With transition-state theory on r2SCAN+rVV10 (no better than guessing on published processes), we obtain for the initial uptake of bis(ethylcyclopentadienyl)ruthenium after the inhibitor 1-hexyne (100 Pa; a full layer wherever it stays) on bare Ru(0001) vs. amorphous Si3N4, NH2 and NH densities 4.3 and 4.3 nm⁻² (P_prec = 10 Pa) (remark: this method missed its lab check on sticking probabilities; first steps on ideal surfaces, not a film's selectivity; one patch of a glass that a learned potential made; the slab has a lower form; this approach missed its lab check on selectivity; uptake on Ru(0001) is rough; uptake on Si3N4 is rough) a log10 of the relative uptake rate on Ru(0001) versus Si3N4 at 150 °C of -38.4, a log10 of the relative uptake rate on Ru(0001) versus Si3N4 at 250 °C of -31.1 and a log10 of the relative uptake rate on Ru(0001) versus Si3N4 at 350 °C of -26.1.